Relaxed structures from a DFT study of a (100) superlattice of anatase TiO2 and ZrO2; 2 and 2 cation planes in turn, stress-free

They can include metastable forms, forms that only their symmetry keeps from distorting, and reference structures, such as a clean host or a free molecule. Many lattices were held, and may come from another functional. Learned potentials proposed many of the starting structures, and made any amorphous part.

A crystal, started in the anatase structure (TiZrO4), loosely relaxed in PBEsol with the lattice free:
{"group": "P2_1/c", "cell": {"a": 7.701, "b": 10.191, "c": 3.928, "beta": 90.05}, "sites": [["O", "4e", 0.1287, 0.6699, 0.4905], ["O", "4e", 0.137, 0.0838, 0.5096], ["O", "4e", 0.3787, 0.1755, 0.0092], ["O", "4e", 0.3881, 0.5788, 0.9847], ["Ti", "4e", 0.3799, 0.1334, 0.4975], ["Zr", "4e", 0.1307, 0.6222, 0.9905]]}

A crystal, started in the anatase structure (TiZrO4), relaxed in PBEsol with the lattice free:
{"group": "P2/c", "cell": {"a": 3.936, "b": 7.701, "c": 10.843, "beta": 110.13}, "sites": [["O", "4g", 0.1744, 0.1287, 0.6697], ["O", "4g", 0.1827, 0.379, 0.1754], ["O", "4g", 0.4019, 0.3879, 0.9215], ["O", "4g", 0.406, 0.1369, 0.4162], ["Ti", "4g", 0.3833, 0.3799, 0.3673], ["Zr", "4g", 0.3704, 0.1306, 0.8776]]}

A crystal, started in the anatase structure (TiZrO4), relaxed in r2SCAN+rVV10 with the lattice free:
{"group": "P2/c", "cell": {"a": 3.938, "b": 7.715, "c": 10.866, "beta": 110.45}, "sites": [["O", "4g", 0.1727, 0.1287, 0.6693], ["O", "4g", 0.1802, 0.379, 0.1753], ["O", "4g", 0.407, 0.3882, 0.9207], ["O", "4g", 0.4083, 0.1373, 0.4156], ["Ti", "4g", 0.3759, 0.3802, 0.3667], ["Zr", "4g", 0.3727, 0.1308, 0.8778]]}

A crystal, started in the anatase structure (TiZrO4), relaxed in LDA with the lattice free:
{"group": "Pc", "cell": {"a": 3.88, "b": 7.666, "c": 10.827, "beta": 110.93}, "sites": [["O", "2a", 0.2029, 0.3831, 0.7031], ["O", "2a", 0.2078, 0.1109, 0.2077], ["O", "2a", 0.55, 0.1483, 0.0492], ["O", "2a", 0.5533, 0.3761, 0.5527], ["O", "2a", 0.7934, 0.1408, 0.794], ["O", "2a", 0.799, 0.3836, 0.3003], ["O", "2a", 0.956, 0.3916, 0.9545], ["O", "2a", 0.9643, 0.1329, 0.4631], ["Ti", "2a", 0.0103, 0.3776, 0.5106], ["Ti", "2a", 0.7461, 0.3826, 0.7457], ["Zr", "2a", 0.001, 0.1341, 0], ["Zr", "2a", 0.7566, 0.1273, 0.2566]]}
